Simulation summary

interstitial H near the interface of amorphous HfO2 on amorphous Al2O3, 1.0 Å into the amorphous Al2O3 from interface 1, bonded to 1 O at charge +1, bonded to 1 Al + 1 Hf at charge -1 / HSE06 hybrid DFT (remark: one site in one model; the H stays a proton, with its electrons on the stack's own atoms; this method missed its lab check) / effective Hubbard correlation energy U of the defect at charge 0 -2.50 eV
Zn_Al near the a-Al$_2$O$_3$/a-InGaZn$_4$O$_7$ interface, 5.1 Å into the amorphous Al2O3 from interface 2, at a site bonded to 5 O / HISS (remark: one site in one model; includes a wider rearrangement of the stack; involves a charge at which the stack's own anions bond to each other; not converged with the cell's size; the same calculation in HSE06 missed its lab check) / effective Hubbard correlation energy U of the defect at charge 0 -1.48 eV
dangling bond of N3≡Ga• type near the GaN(1$\bar{1}$00)/Si$_3$N$_4$ interface, 0.6 Å into the GaN from interface 1 / TASK (remark: one site in one model; the same calculation in HSE06 failed its lab check on Si and SiC) / effective Hubbard correlation energy U of the defect at charge 0 0.64 eV
As vacancy near the interface of Al$_2$O$_3$ on cation-terminated In$_{0.5}$Ga$_{0.5}$As(001), 7.9 Å into the In0.5Ga0.5As from interface 1, the upper cation-terminated (001) face of In0.5Ga0.5As against Al2O3, at a site bonded to 2 Ga + 2 In / HSE06 hybrid DFT (remark: one site in one model; not converged with the cell's size; this method missed its lab check) / effective Hubbard correlation energy U of the defect at charge 0 -0.08 eV / effective Hubbard correlation energy U of the defect at charge -1 0.47 eV
near-interfacial V_Ge center in a GeO$_2$-on-Ge(001) stack, 0.9 Å into the Ge from interface 1, at a site bonded to 2 Ge + 2 O / TASK (remark: one site in one model; the defect moves or rebonds away from this site; includes a wider rearrangement of the stack; the carrier is trapped on other atoms nearby; not converged with the cell's size; the same calculation in HSE06 missed its lab check) / effective Hubbard correlation energy U of the defect at charge -1 -0.81 eV
interstitial O near the a-Al$_2$O$_3$/a-In$_3$GaZn$_2$O$_8$ interface, 2.4 Å into the amorphous In3GaZn2O8 from interface 1, bonded to 2 Ga + 1 O at charge +2, bonded to 2 Ga + 1 Zn at charge -2 / HISS (remark: one site in one model; the defect moves or rebonds away from this site; not converged with the cell's size; the same calculation in HSE06 missed its lab check) / effective Hubbard correlation energy U of the defect at charge +1 0.90 eV
interstitial O$_2$ in amorphous In-Zn-O (In:Zn = 2:1), mean over sites beside voids / DD-PBE0 (remark: a learned potential made the glass; not checked against measurements, and a related check on crystals missed) / effective U of the defect 0.32 eV
oxygen vacancy near the a-SiO$_2$/β-Ga$_2$O$_3$($\bar{2}$01) interface, 1.0 Å into the β-Ga2O3 from interface 1, at a site bonded to 3 Ga + 1 Si / TASK (remark: one site in one model; not converged with the cell's size; the same calculation in HSE06 missed its lab check) / effective Hubbard correlation energy U of the defect at charge +1 -0.83 eV
interstitial O near the interface of amorphous HfO2 on amorphous In3GaZn2O8, 1.0 Å into the amorphous HfO2 from interface 1, bonded to 2 Hf + 1 O + 1 Zn at charge +2, bonded to 1 Hf + 1 In + 1 Zn at charge -2 / TASK (remark: one site in one model; the same calculation in HSE06 missed its lab check) / effective Hubbard correlation energy U of the defect at charge 0 0.44 eV / effective Hubbard correlation energy U of the defect at charge -1 -0.33 eV
Si-site vacancy in the interface region of SiO$_2$ on a 4H-SiC(1$\bar{1}$00) substrate, 1.0 Å into the 4H-SiC from interface 1, at a site bonded to 3 C + 1 O / TASK (remark: one site in one model; includes a wider rearrangement of the stack; its rebonding leaves an atom further out short of a bond; not converged with the cell's size; the same calculation in HSE06 missed its lab check) / effective Hubbard correlation energy U of the defect at charge -3 -0.31 eV
In on Hf's site near the interface of amorphous HfO2 on amorphous In2O3, 2.2 Å into the amorphous HfO2 from interface 1, at a site bonded to 6 O / HSE06 hybrid DFT (remark: one site in one model; involves a charge at which the stack's own anions bond to each other; this method missed its lab check) / effective Hubbard correlation energy U of the defect at charge 0 -0.82 eV
a-La$_2$O$_3$/a-SiO$_2$ interface with a nearby oxygen vacancy, 2.2 Å into the amorphous La2O3 from interface 2, at a site bonded to 4 La / TASK (remark: one site in one model; a nearby site is lower; a lower state of another sort isn't counted; not converged with the cell's size; a lower structure may be missing; the same calculation in HSE06 missed its lab check) / effective Hubbard correlation energy U of the defect at charge +1 -0.05 eV